Relaxed structures from a DFT study of Nb at the coincidence interface of Mo(110) with two sheets of graphene

They can include metastable forms and reference structures, such as a clean host or a free molecule. Learned potentials proposed many of the starting structures, and made any amorphous part.

A periodic cell (127 Mo and 1 Nb atoms), relaxed in r2SCAN+rVV10:
128
Lattice="12.5754 0 0 0 12.5754 0 0 0 12.5754" pbc="T T T"
Nb 0 0 -0.001
Mo 3.151 0.001 0
Mo 6.287 0.001 0
Mo 9.423 0.001 0
Mo 3.146 3.147 0
Mo 6.287 3.145 0
Mo 9.428 3.147 0
Mo 0 3.152 0
Mo 0 6.288 0
Mo 3.144 6.288 0
Mo 6.287 6.288 0
Mo 9.431 6.288 0
Mo 0 9.424 0
Mo 3.147 9.429 0
Mo 6.287 9.431 0
Mo 9.428 9.429 0
Mo 1.583 1.583 1.582
Mo 4.719 1.573 1.571
Mo 7.856 1.573 1.572
Mo 10.992 1.583 1.582
Mo 1.572 4.72 1.571
Mo 4.716 4.716 1.572
Mo 7.859 4.716 1.572
Mo 11.003 4.72 1.572
Mo 1.572 7.857 1.572
Mo 4.715 7.86 1.572
Mo 7.859 7.86 1.572
Mo 11.003 7.857 1.572
Mo 1.583 10.993 1.582
Mo 4.719 11.004 1.572
Mo 7.856 11.004 1.572
Mo 10.992 10.993 1.583
Mo 3.146 0 3.146
Mo 6.287 0.001 3.144
Mo 9.428 0 3.147
Mo 0 3.147 3.147
Mo 3.142 3.143 3.142
Mo 6.287 3.145 3.144
Mo 9.432 3.143 3.142
Mo 0 6.288 3.144
Mo 3.144 6.288 3.144
Mo 6.287 6.288 3.144
Mo 9.431 6.288 3.144
Mo 0 9.429 3.147
Mo 3.142 9.433 3.142
Mo 6.287 9.432 3.144
Mo 9.432 9.433 3.142
Mo 0 0.001 3.152
Mo 1.572 1.573 4.719
Mo 4.716 1.573 4.715
Mo 7.859 1.573 4.715
Mo 11.003 1.573 4.719
Mo 1.572 4.716 4.715
Mo 4.716 4.717 4.716
Mo 7.858 4.717 4.716
Mo 11.003 4.716 4.715
Mo 1.572 7.86 4.715
Mo 4.716 7.859 4.716
Mo 7.859 7.859 4.716
Mo 11.003 7.86 4.715
Mo 1.572 11.004 4.719
Mo 4.715 11.004 4.715
Mo 7.859 11.004 4.716
Mo 11.003 11.004 4.719
Mo 0 0.001 6.287
Mo 3.144 0.001 6.287
Mo 6.287 0 6.287
Mo 9.431 0.001 6.288
Mo 0 3.145 6.287
Mo 3.144 3.145 6.287
Mo 6.287 3.145 6.287
Mo 9.431 3.145 6.287
Mo 0 6.288 6.287
Mo 3.144 6.288 6.287
Mo 6.287 6.288 6.287
Mo 9.43 6.288 6.287
Mo 0 9.431 6.287
Mo 3.144 9.432 6.287
Mo 6.287 9.431 6.287
Mo 9.431 9.432 6.287
Mo 1.572 1.573 7.856
Mo 4.715 1.573 7.859
Mo 7.859 1.573 7.859
Mo 11.003 1.573 7.856
Mo 1.572 4.716 7.859
Mo 4.716 4.717 7.858
Mo 7.859 4.717 7.858
Mo 11.003 4.716 7.859
Mo 1.572 7.86 7.859
Mo 4.716 7.859 7.859
Mo 7.859 7.859 7.859
Mo 11.003 7.86 7.859
Mo 1.572 11.004 7.856
Mo 4.715 11.004 7.859
Mo 7.859 11.004 7.859
Mo 11.003 11.004 7.856
Mo 0 0.001 9.423
Mo 3.147 0.001 9.428
Mo 6.287 0.001 9.43
Mo 9.428 0.001 9.428
Mo 0 3.147 9.428
Mo 3.143 3.143 9.432
Mo 6.287 3.145 9.431
Mo 9.433 3.143 9.432
Mo 0 6.288 9.43
Mo 3.144 6.288 9.431
Mo 6.288 6.288 9.43
Mo 9.431 6.288 9.431
Mo 0 9.429 9.428
Mo 3.143 9.433 9.432
Mo 6.287 9.432 9.431
Mo 9.432 9.433 9.432
Mo 1.583 1.584 10.992
Mo 4.719 1.573 11.003
Mo 7.856 1.573 11.003
Mo 10.992 1.583 10.992
Mo 1.572 4.72 11.003
Mo 4.715 4.716 11.003
Mo 7.859 4.716 11.003
Mo 11.003 4.72 11.003
Mo 1.572 7.857 11.003
Mo 4.715 7.86 11.003
Mo 7.859 7.86 11.003
Mo 11.003 7.857 11.003
Mo 1.582 10.993 10.992
Mo 4.719 11.004 11.003
Mo 7.856 11.004 11.003
Mo 10.992 10.993 10.992

A periodic cell (128 Mo and 1 Nb atoms), relaxed in r2SCAN+rVV10:
129
Lattice="12.5754 0 0 0 12.5754 0 0 0 12.5754" pbc="T T T"
Mo -0.001 0.001 0.007
Mo 3.139 0.007 0.009
Mo 0.012 3.138 0.01
Mo 3.13 3.132 0.013
Mo 6.288 3.053 0.01
Mo 0.009 6.288 0.011
Mo 3.092 6.297 0.019
Mo 9.522 6.287 0.009
Mo 9.442 9.446 0.011
Mo 12.568 9.435 0.008
Mo 6.279 9.48 0.018
Mo 6.286 12.564 0.011
Mo 9.437 12.564 0.009
Mo 9.453 3.122 0.066
Mo 5.738 6.841 0.562
Mo 1.57 1.575 1.579
Mo 4.713 1.564 1.584
Mo 7.865 1.554 1.589
Mo 11.004 1.571 1.583
Mo 1.564 4.712 1.585
Mo 4.701 4.659 1.598
Mo 11.021 4.711 1.589
Mo 1.522 7.875 1.597
Mo 7.922 7.877 1.597
Mo 11.012 7.862 1.583
Mo 1.547 11.028 1.58
Mo 7.863 11.012 1.584
Mo 11.001 11.004 1.578
Mo 4.7 11.051 1.598
Mo 7.865 4.711 1.667
Mo 4.419 8.153 1.876
Mo 12.572 0.004 3.143
Mo 0.003 3.143 3.147
Mo 9.436 9.429 3.149
Mo 9.431 12.57 3.147
Mo 3.137 0.024 3.162
Mo 6.289 0.008 3.158
Mo 3.146 3.139 3.151
Mo 6.285 3.132 3.167
Mo 9.437 3.138 3.158
Mo 3.105 6.276 3.194
Mo 6.28 6.296 3.203
Mo 9.444 6.289 3.167
Mo 12.568 6.286 3.157
Mo 12.55 9.439 3.162
Mo 6.299 9.471 3.191
Mo 3.035 9.54 3.263
Mo 1.578 1.578 4.718
Mo 4.718 1.575 4.727
Mo 7.86 1.564 4.715
Mo 11.014 1.56 4.696
Mo 1.575 4.715 4.722
Mo 4.713 4.712 4.734
Mo 7.864 4.711 4.732
Mo 11.009 4.713 4.715
Mo 7.863 7.862 4.733
Mo 11.001 7.856 4.726
Mo 1.552 11.023 4.746
Mo 4.719 11.027 4.749
Mo 7.86 10.999 4.721
Mo 10.995 10.996 4.718
Mo 1.548 7.857 4.75
Mo 4.7 7.875 4.774
Mo 9.449 3.124 6.245
Mo 3.154 0.003 6.301
Mo 6.289 0 6.299
Mo 0.027 3.142 6.269
Mo 3.149 3.143 6.294
Mo 6.286 3.137 6.287
Mo -0.001 6.284 6.298
Mo 3.14 6.286 6.305
Mo 6.285 6.288 6.288
Mo 9.436 6.287 6.286
Mo 3.136 9.439 6.323
Mo 6.29 9.435 6.304
Mo 9.431 9.424 6.293
Mo 12.572 9.421 6.301
Mo 9.43 12.547 6.27
Mo 0.023 12.551 6.274
Mo 7.85 1.528 7.828
Mo 11.116 1.458 7.755
Mo 7.87 4.703 7.817
Mo 11.044 4.723 7.826
Mo 1.6 1.56 7.858
Mo 4.713 1.571 7.87
Mo 1.581 4.713 7.863
Mo 4.706 4.71 7.853
Mo 1.571 7.856 7.872
Mo 4.713 7.861 7.862
Mo 7.864 7.867 7.853
Mo 11.004 7.86 7.869
Mo 1.578 10.995 7.877
Mo 4.718 11.004 7.872
Mo 7.86 10.991 7.862
Mo 11.013 10.975 7.858
Mo 9.73 2.843 9.14
Mo 0.052 3.124 9.423
Mo 3.138 3.137 9.437
Mo 6.229 3.123 9.424
Mo 0.011 6.287 9.435
Mo 3.128 6.289 9.43
Mo 6.285 6.288 9.352
Mo 9.449 6.342 9.421
Mo 0.004 9.425 9.441
Mo 3.146 9.428 9.437
Mo 6.285 9.445 9.431
Mo 9.437 9.436 9.436
Mo 0.027 12.546 9.44
Mo 9.449 12.524 9.422
Mo 3.149 12.571 9.442
Mo 6.287 12.563 9.436
Mo 8.417 4.157 10.457
Mo 7.871 1.519 11.002
Mo 11.045 1.527 11.021
Mo 1.581 1.564 11.012
Mo 4.708 1.554 11.009
Mo 1.565 4.711 11.009
Mo 4.627 4.712 11.011
Mo 11.058 4.702 11.001
Mo 1.563 7.862 11.01
Mo 4.697 7.877 10.955
Mo 7.862 7.945 11.009
Mo 11.019 7.867 11.007
Mo 1.575 10.999 11.012
Mo 4.712 11.01 11.011
Mo 7.864 11.011 11.009
Mo 11.01 10.993 11.011
Nb 7.074 5.498 11.796
Mo 3.104 9.473 12.574

A periodic cell (88 C, 95 Mo and 1 Nb atoms), relaxed in r2SCAN+rVV10 with the first 60 atoms held:
184
Lattice="1.8149 10.2666 0 -9.9819 5.1333 0 1.5356 -0.8638 19.158" pbc="T T T"
C -5.473 10.73 13.515
C -4.086 11.024 13.556
C -4.894 8.398 13.664
C -3.52 8.694 13.7
C -5.863 9.403 13.68
C -3.122 10.023 13.72
C -6.438 11.729 13.681
C -6.036 13.057 13.738
C -4.665 13.352 13.743
C -3.699 12.345 13.768
C -5.284 7.086 13.942
C -6.088 4.4 14.004
C 2.191 6.304 14.019
C -2.564 7.698 13.98
C -7.204 9.109 14.049
C -6.99 14.052 14.034
C -4.173 2.376 14.132
C -4.732 4.732 14.127
C -8.411 5.111 14.133
C -7.046 5.419 14.098
C -4.325 6.07 14.054
C -2.96 6.374 14.087
C -6.639 6.76 14.107
C -1.772 10.313 14.091
C 1.794 4.966 14.169
C 1.209 7.289 14.19
C -7.604 7.77 14.231
C -1.184 7.99 14.183
C 1.611 8.627 14.218
C -0.783 9.33 14.216
C 0.599 0.989 14.321
C -1.795 1.696 14.327
C 0.995 2.318 14.279
C -3.769 3.719 14.279
C -2.386 4.034 14.284
C 0.403 4.657 14.289
C -1.989 5.363 14.285
C -0.193 6.996 14.263
C 0.618 9.624 14.3
C -1.373 11.651 14.26
C -0.797 0.695 14.408
C -1.396 3.029 14.396
C 0.005 3.324 14.389
C -0.593 5.658 14.356
Mo -6.158 7.075 16.447
Mo 1.085 1.962 16.542
Mo -7.962 4.524 16.469
Mo -5.227 4.489 16.457
Mo -2.489 4.467 16.54
Mo -3.43 7.044 16.461
Mo 2.043 7.047 16.482
Mo -0.707 7.073 16.534
Mo -7.042 9.609 16.457
Mo -4.327 9.641 16.536
Mo -1.64 9.649 16.503
Mo 1.114 9.608 16.546
Mo -5.235 12.199 16.531
Mo -2.529 12.222 16.48
Mo -1.604 1.899 16.568
Mo 0.206 4.518 16.552
Mo -0.413 2.794 1.747
Mo -9.498 5.363 1.747
Mo -6.79 5.373 1.736
Mo -4.062 5.372 1.743
Mo -1.323 5.366 1.746
Mo -7.682 7.933 1.731
Mo -4.965 7.936 1.736
Mo -8.588 10.505 1.747
Mo -5.873 10.502 1.734
Mo -3.149 10.497 1.747
Mo -6.779 13.068 1.74
Mo -4.061 13.068 1.742
Mo -3.151 2.799 1.753
Mo -2.227 7.927 1.752
Mo 0.49 7.936 1.754
Mo -0.424 10.5 1.754
Mo -1.333 1.517 3.982
Mo -7.691 4.084 3.969
Mo -4.969 4.089 3.958
Mo -2.23 4.085 3.97
Mo 0.484 4.088 3.973
Mo -8.601 6.648 3.978
Mo -3.135 6.646 3.967
Mo -5.881 6.654 3.958
Mo -0.413 6.657 3.989
Mo -6.785 9.219 3.962
Mo -4.05 9.219 3.954
Mo -1.326 9.22 3.975
Mo 1.388 9.22 3.987
Mo -7.685 11.792 3.977
Mo -4.971 11.793 3.968
Mo -2.231 11.785 3.974
Mo -4.961 7.934 6.144
Mo -5.874 10.508 6.149
Mo 0.486 0.237 6.224
Mo -3.155 2.821 6.19
Mo -0.435 2.806 6.216
Mo -6.788 5.362 6.182
Mo -4.06 5.366 6.166
Mo -1.333 5.354 6.227
Mo 1.386 5.372 6.211
Mo -7.704 7.935 6.186
Mo -2.227 7.93 6.191
Mo 0.485 7.934 6.24
Mo -3.126 10.515 6.17
Mo -0.381 10.494 6.249
Mo -6.821 13.098 6.238
Mo -4.049 13.077 6.176
Mo -1.37 1.573 8.324
Mo -5.86 6.631 8.317
Mo -3.167 6.664 8.35
Mo -6.749 9.193 8.319
Mo -4.072 9.237 8.296
Mo -4.944 11.8 8.3
Mo -7.647 4.116 8.352
Mo -4.936 4.075 8.354
Mo -2.233 4.114 8.367
Mo 0.504 4.096 8.407
Mo -0.416 6.63 8.405
Mo -8.608 6.694 8.373
Mo -1.393 9.202 8.366
Mo -7.657 11.762 8.396
Mo -2.229 11.781 8.377
Nb 1.335 9.267 8.866
C -4.905 10.38 10.432
C -5.705 7.751 10.482
C -4.305 8.044 10.46
C -3.912 9.38 10.525
C -6.298 10.079 10.528
C -4.498 11.719 10.534
C -6.896 3.785 10.611
C -5.497 4.08 10.627
C -5.102 5.415 10.562
C -7.49 6.117 10.631
C -6.097 6.421 10.572
C -3.324 7.037 10.619
C -1.948 7.348 10.618
C -8.083 8.446 10.639
C -6.697 8.757 10.579
C -2.523 9.696 10.571
C -5.489 12.711 10.551
C -7.874 4.772 10.719
C 1.332 5.648 10.748
C -3.712 5.705 10.67
C -1.55 8.697 10.671
C -7.279 11.087 10.66
C -3.104 12.019 10.659
C -6.877 12.41 10.677
C -4.51 3.086 10.758
C 0.924 4.313 10.799
C -0.991 6.339 10.808
C 0.369 6.661 10.822
C -8.474 7.106 10.788
C -2.119 11.033 10.752
C 2.148 8.281 10.945
C -0.188 9.004 10.91
C -2.754 4.706 10.957
C -1.392 5.012 10.998
C 0.776 7.991 10.957
C 2.55 9.607 10.964
C -0.231 0.347 11.141
C 0.162 1.685 11.126
C -3.156 3.383 11.069
C -0.426 4.003 11.067
C 0.206 10.325 11.111
C -0.772 11.331 11.084
C -2.193 2.383 11.249
C -0.808 2.68 11.268
Mo -7.051 5.779 18.643
Mo -4.332 5.793 18.639
Mo -5.226 8.355 18.646
Mo 0.211 0.649 18.712
Mo -6.164 3.218 18.651
Mo -3.45 3.213 18.684
Mo -0.699 3.218 18.725
Mo 2.047 3.226 18.672
Mo -1.61 5.786 18.7
Mo 1.135 5.793 18.678
Mo -2.512 8.341 18.674
Mo 0.205 8.346 18.686
Mo 2.922 8.357 18.677
Mo -6.144 10.932 18.656
Mo -3.437 10.906 18.666
Mo -0.723 10.905 18.691

A periodic cell (88 C, 95 Mo and 1 Nb atoms), relaxed in r2SCAN+rVV10 with the first 60 atoms held:
184
Lattice="1.8149 10.2666 0 -9.9819 5.1333 0 1.5356 -0.8638 19.158" pbc="T T T"
C -5.473 10.73 13.515
C -4.086 11.024 13.556
C -4.894 8.398 13.664
C -3.52 8.694 13.7
C -5.863 9.403 13.68
C -3.122 10.023 13.72
C -6.438 11.729 13.681
C -6.036 13.057 13.738
C -4.665 13.352 13.743
C -3.699 12.345 13.768
C -5.284 7.086 13.942
C -6.088 4.4 14.004
C 2.191 6.304 14.019
C -2.564 7.698 13.98
C -7.204 9.109 14.049
C -6.99 14.052 14.034
C -4.173 2.376 14.132
C -4.732 4.732 14.127
C -8.411 5.111 14.133
C -7.046 5.419 14.098
C -4.325 6.07 14.054
C -2.96 6.374 14.087
C -6.639 6.76 14.107
C -1.772 10.313 14.091
C 1.794 4.966 14.169
C 1.209 7.289 14.19
C -7.604 7.77 14.231
C -1.184 7.99 14.183
C 1.611 8.627 14.218
C -0.783 9.33 14.216
C 0.599 0.989 14.321
C -1.795 1.696 14.327
C 0.995 2.318 14.279
C -3.769 3.719 14.279
C -2.386 4.034 14.284
C 0.403 4.657 14.289
C -1.989 5.363 14.285
C -0.193 6.996 14.263
C 0.618 9.624 14.3
C -1.373 11.651 14.26
C -0.797 0.695 14.408
C -1.396 3.029 14.396
C 0.005 3.324 14.389
C -0.593 5.658 14.356
Mo -6.158 7.075 16.447
Mo 1.085 1.962 16.542
Mo -7.962 4.524 16.469
Mo -5.227 4.489 16.457
Mo -2.489 4.467 16.54
Mo -3.43 7.044 16.461
Mo 2.043 7.047 16.482
Mo -0.707 7.073 16.534
Mo -7.042 9.609 16.457
Mo -4.327 9.641 16.536
Mo -1.64 9.649 16.503
Mo 1.114 9.608 16.546
Mo -5.235 12.199 16.531
Mo -2.529 12.222 16.48
Mo -1.604 1.899 16.568
Mo 0.206 4.518 16.552
Mo -0.413 2.797 1.749
Mo -9.49 5.365 1.741
Mo -6.779 5.371 1.735
Mo -7.676 7.929 1.735
Mo -4.963 7.934 1.738
Mo 0.49 7.934 1.743
Mo -8.59 10.5 1.745
Mo -5.871 10.501 1.734
Mo -3.144 10.493 1.744
Mo -6.772 13.066 1.735
Mo -4.049 13.066 1.744
Mo -3.142 2.801 1.764
Mo -4.054 5.37 1.75
Mo -1.323 5.363 1.761
Mo -2.227 7.923 1.757
Mo -0.425 10.504 1.756
Mo -1.319 1.521 3.984
Mo -7.677 4.088 3.959
Mo -4.954 4.094 3.97
Mo -2.227 4.085 3.993
Mo 0.489 4.081 3.976
Mo -5.858 6.647 3.974
Mo -3.14 6.645 3.982
Mo -0.424 6.644 3.992
Mo -8.596 6.655 3.976
Mo -6.776 9.215 3.958
Mo -4.042 9.217 3.96
Mo -1.321 9.213 3.976
Mo 1.389 9.221 3.968
Mo -7.69 11.79 3.966
Mo -4.949 11.786 3.957
Mo -2.225 11.793 3.982
Mo -5.867 10.504 6.136
Mo 0.502 0.229 6.197
Mo -3.14 2.812 6.221
Mo -6.772 5.372 6.184
Mo -1.329 5.372 6.246
Mo 1.379 5.368 6.187
Mo -7.696 7.926 6.183
Mo -4.954 7.929 6.158
Mo -2.231 7.932 6.216
Mo 0.489 7.954 6.226
Mo -3.119 10.506 6.178
Mo -0.401 10.503 6.215
Mo -6.772 13.079 6.158
Mo -4.036 13.088 6.175
Mo -0.461 2.815 6.267
Mo -4.003 5.344 6.252
Mo -1.294 1.469 8.324
Mo -5.878 6.651 8.327
Mo -6.755 9.209 8.305
Mo -4.08 9.268 8.309
Mo -7.653 11.768 8.326
Mo -4.966 11.827 8.294
Mo -7.704 4.113 8.35
Mo -4.985 4.07 8.357
Mo 0.549 4.097 8.389
Mo -8.592 6.661 8.402
Mo -3.165 6.693 8.417
Mo -0.422 6.663 8.403
Mo -1.347 9.229 8.397
Mo 1.389 9.179 8.39
Mo -2.217 11.767 8.363
Nb -2.178 4.051 8.941
C -6.55 10.453 10.442
C -5.149 10.747 10.444
C -5.953 8.118 10.479
C -4.559 8.42 10.539
C -4.158 9.742 10.549
C -4.757 12.077 10.527
C -5.751 13.084 10.505
C -7.175 4.151 10.616
C -5.777 4.447 10.635
C -5.372 5.788 10.626
C 1.072 6.009 10.599
C -6.36 6.781 10.595
C -6.945 9.118 10.551
C -2.772 10.053 10.557
C -7.533 11.46 10.579
C -3.364 12.385 10.571
C -7.144 12.795 10.585
C -4.796 3.461 10.72
C 0.675 4.664 10.723
C -3.984 6.089 10.736
C -7.753 6.481 10.732
C 0.111 7.02 10.742
C -3.58 7.41 10.681
C -2.21 7.713 10.72
C -8.332 8.803 10.656
C -1.801 9.049 10.719
C -2.376 11.394 10.71
C -8.159 5.146 10.775
C -1.248 6.698 10.803
C 1.248 2.336 10.854
C 0.515 8.357 10.855
C 1.876 8.665 10.85
C -0.448 9.369 10.93
C -3.43 3.756 11.012
C -0.685 4.363 10.994
C -3.026 5.084 11.003
C -1.652 5.373 11.007
C 2.276 9.984 11.027
C -1.035 11.681 11.067
C -0.499 0.713 11.244
C -0.099 2.039 11.182
C -2.461 2.752 11.17
C -1.078 3.043 11.203
C -0.066 10.685 11.187
Mo -7.05 5.78 18.644
Mo -4.329 5.791 18.64
Mo -5.225 8.352 18.646
Mo 0.213 0.65 18.713
Mo -6.161 3.218 18.651
Mo -3.445 3.212 18.685
Mo -0.699 3.218 18.724
Mo 2.048 3.226 18.677
Mo -1.608 5.784 18.705
Mo 1.134 5.792 18.679
Mo -2.511 8.338 18.677
Mo 0.206 8.346 18.682
Mo 2.922 8.356 18.679
Mo -6.141 10.932 18.652
Mo -3.435 10.903 18.665
Mo -0.721 10.906 18.69

A periodic cell (88 C, 95 Mo and 1 Nb atoms), relaxed in r2SCAN+rVV10 with the first 60 atoms held:
184
Lattice="1.8149 10.2666 0 -9.9819 5.1333 0 1.5356 -0.8638 19.158" pbc="T T T"
C -5.473 10.73 13.515
C -4.086 11.024 13.556
C -4.894 8.398 13.664
C -3.52 8.694 13.7
C -5.863 9.403 13.68
C -3.122 10.023 13.72
C -6.438 11.729 13.681
C -6.036 13.057 13.738
C -4.665 13.352 13.743
C -3.699 12.345 13.768
C -5.284 7.086 13.942
C -6.088 4.4 14.004
C 2.191 6.304 14.019
C -2.564 7.698 13.98
C -7.204 9.109 14.049
C -6.99 14.052 14.034
C -4.173 2.376 14.132
C -4.732 4.732 14.127
C -8.411 5.111 14.133
C -7.046 5.419 14.098
C -4.325 6.07 14.054
C -2.96 6.374 14.087
C -6.639 6.76 14.107
C -1.772 10.313 14.091
C 1.794 4.966 14.169
C 1.209 7.289 14.19
C -7.604 7.77 14.231
C -1.184 7.99 14.183
C 1.611 8.627 14.218
C -0.783 9.33 14.216
C 0.599 0.989 14.321
C -1.795 1.696 14.327
C 0.995 2.318 14.279
C -3.769 3.719 14.279
C -2.386 4.034 14.284
C 0.403 4.657 14.289
C -1.989 5.363 14.285
C -0.193 6.996 14.263
C 0.618 9.624 14.3
C -1.373 11.651 14.26
C -0.797 0.695 14.408
C -1.396 3.029 14.396
C 0.005 3.324 14.389
C -0.593 5.658 14.356
Mo -6.158 7.075 16.447
Mo 1.085 1.962 16.542
Mo -7.962 4.524 16.469
Mo -5.227 4.489 16.457
Mo -2.489 4.467 16.54
Mo -3.43 7.044 16.461
Mo 2.043 7.047 16.482
Mo -0.707 7.073 16.534
Mo -7.042 9.609 16.457
Mo -4.327 9.641 16.536
Mo -1.64 9.649 16.503
Mo 1.114 9.608 16.546
Mo -5.235 12.199 16.531
Mo -2.529 12.222 16.48
Mo -1.604 1.899 16.568
Mo 0.206 4.518 16.552
Mo -3.146 2.799 1.749
Mo -0.414 2.796 1.744
Mo -9.493 5.361 1.736
Mo -6.781 5.37 1.73
Mo -4.057 5.37 1.744
Mo -7.68 7.93 1.728
Mo -4.964 7.936 1.734
Mo -2.23 7.926 1.749
Mo 0.488 7.931 1.746
Mo -8.587 10.5 1.74
Mo -5.871 10.498 1.732
Mo -3.144 10.493 1.743
Mo -6.776 13.065 1.735
Mo -4.057 13.066 1.737
Mo -1.321 5.365 1.75
Mo -0.422 10.497 1.75
Mo -1.326 1.516 3.972
Mo -7.683 4.085 3.957
Mo -4.958 4.089 3.957
Mo -2.228 4.086 3.977
Mo 0.487 4.084 3.968
Mo -8.592 6.649 3.963
Mo -3.138 6.647 3.968
Mo -5.872 6.657 3.955
Mo -0.419 6.65 3.981
Mo -6.782 9.218 3.958
Mo -4.045 9.213 3.959
Mo -1.322 9.211 3.974
Mo 1.39 9.216 3.974
Mo -7.686 11.786 3.965
Mo -4.957 11.782 3.953
Mo -2.229 11.785 3.966
Mo -5.868 10.503 6.14
Mo 0.493 0.23 6.199
Mo -3.136 2.812 6.193
Mo -0.427 2.788 6.212
Mo -6.779 5.37 6.175
Mo -4.059 5.373 6.18
Mo -1.344 5.362 6.226
Mo 1.365 5.366 6.208
Mo -7.704 7.928 6.184
Mo -4.958 7.934 6.152
Mo -2.224 7.925 6.221
Mo 0.494 7.938 6.229
Mo -3.116 10.507 6.172
Mo -0.397 10.501 6.209
Mo -6.777 13.071 6.163
Mo -4.035 13.082 6.166
Mo -1.331 1.515 8.327
Mo -7.676 4.115 8.337
Mo -4.94 4.076 8.346
Mo -2.236 4.068 8.332
Mo -5.873 6.646 8.315
Mo -6.761 9.2 8.318
Mo -4.075 9.26 8.313
Mo -4.946 11.827 8.289
Mo 0.493 4.089 8.424
Mo -8.609 6.672 8.388
Mo -3.18 6.674 8.401
Mo -1.345 9.232 8.411
Mo 1.399 9.203 8.405
Mo -7.632 11.757 8.351
Mo -2.212 11.771 8.366
Nb -0.422 6.641 8.546
C -5.077 10.664 10.431
C -5.883 8.039 10.467
C -4.481 8.332 10.518
C -4.085 9.66 10.54
C -2.695 9.976 10.546
C -6.482 10.373 10.461
C -4.677 11.998 10.517
C -5.676 13.001 10.48
C -7.09 4.072 10.582
C -5.687 4.365 10.633
C -5.285 5.704 10.623
C -6.281 6.701 10.576
C -6.88 9.04 10.562
C -7.464 11.38 10.616
C -3.282 12.308 10.599
C -7.07 12.709 10.592
C -8.079 5.067 10.716
C 1.139 5.932 10.704
C -7.68 6.406 10.697
C -3.504 7.32 10.687
C -2.127 7.622 10.72
C -8.27 8.73 10.693
C -1.728 8.972 10.712
C -2.293 11.321 10.715
C -4.698 3.379 10.756
C 0.734 4.588 10.842
C -3.897 5.996 10.788
C 1.948 8.588 10.816
C 1.319 2.258 10.868
C 0.184 6.943 10.884
C 0.585 8.279 10.878
C -0.377 9.3 10.915
C 2.345 9.909 10.94
C -1.178 6.616 10.962
C -3.344 3.672 11.108
C -2.944 4.998 11.098
C -0.956 11.616 11.112
C -0.425 0.637 11.219
C -0.026 1.966 11.235
C -0.606 4.291 11.205
C -1.577 5.299 11.19
C 0.011 10.612 11.18
C -2.384 2.672 11.307
C -0.996 2.968 11.374
Mo -6.163 3.217 18.647
Mo -7.05 5.78 18.642
Mo -4.331 5.791 18.638
Mo -5.224 8.354 18.642
Mo 0.213 0.649 18.708
Mo -3.448 3.212 18.68
Mo -0.699 3.218 18.722
Mo 2.047 3.225 18.674
Mo -1.609 5.785 18.702
Mo 1.134 5.792 18.677
Mo -2.512 8.339 18.672
Mo 0.206 8.346 18.684
Mo 2.923 8.355 18.674
Mo -6.143 10.931 18.653
Mo -3.435 10.904 18.664
Mo -0.722 10.904 18.69
